[LDA] wurtzite AlN alloyed with Ga and Gd at 12.5% and 12.5% of the cation sites, respectively, zero pressure, one Al36Ga6Gd6N48 SQS, single-domain state (remark: the same calculation in r2SCAN+rVV10 missed its lab check): d33 piezoelectric coefficient = 8.3 pm/V, d31 piezoelectric coefficient = -3.7 pm/V, d15 piezoelectric coefficient = -5.0 pm/V, effective piezoelectric coefficient d33,f of a clamped film along c = 5.39 pm/V